Calculated properties

* amorphous Ga0.6Zr0.4O1.03N0.44 on GaN: r2SCAN meta-GGA (remark: a learned potential made the glass) insulator mass density ρ 5.17 g/cc, high-frequency dielectric constant of the insulator 4.59
* Cu3GeTe4 [I-42m], (102) surface: r²SCAN+rVV10 surface formation energy 0.60 J m-2
* MgI$_{2}$/ZrSeS van der Waals heterostructure: r²SCAN+rVV10 with HSE06 band edges conduction-band offset (top layer minus the bottom layer) 2.37 eV
* Mo$_{5}$Nb$_{3}$ [Im$\bar{3}$m, no. 229]: r2SCAN meta-GGA adhesion work on the Ru(0001) surface (r2SCAN meta-GGA) 4.31 J m-2, ratio of work of adhesion to work of cohesion for the interface with Ru(0001) (DFT-r2SCAN) 0.766